Simulation summary

1. W4Tc in P42/mmc, (101) surface: r2SCAN surface energy 3.54 J/m2
2. rhombohedral BPTeSe$_{3}$ in R3m: r2SCAN+rVV10 volume 21.7 Å³/atom
3. tetragonal Mg$_{2}$CoSe$_{3}$ in P4/nmm: r2SCAN+rVV10 formation energy -1.04 eV/atom
4. hexagonal V$_{4}$SiC$_{3}$ in P6$_{3}$/mmc: r2SCAN formation energy -0.56 eV/atom
5. hexagonal K$_{2}$NaAs in P6$_{3}$/mmc: r2SCAN+rVV10 formation energy -0.52 eV/atom
6. ZrTa3Fe7Co in P3m1: PBEsol magnetic moment 0.10 μB/atom
7. Be2GeON2 in C2: r2SCAN density 4.42 g/cm³, energy above competing phases 49 meV/atom, cohesive energy 5.44 eV/atom
8. orthorhombic YGaMoO$_{6}$ in P2$_{1}$2$_{1}$2$_{1}$: r2SCAN density 5.61 g/cm³, energy above competing phases 66 meV/atom, cohesive energy 5.90 eV/atom
9. monoclinic Nb$_{5}$Si$_{2}$ in C2/m: r2SCAN density 7.43 g/cm³, energy above competing phases 49 meV/atom, cohesive energy 6.44 eV/atom, states at Fermi level 0.66 per eV per atom
10. monoclinic MoMn$_{3}$AlAs$_{4}$ in C2/m: r2SCAN+rVV10 volume 17.0 Å³/atom
11. tetragonal Ba$_{4}$P$_{2}$S in I-42d: HSE06 theoretical least direct gap 1.91 eV
12. rhombohedral NbCrC$_{2}$ in R-3m: r2SCAN volume 10.2 Å³/atom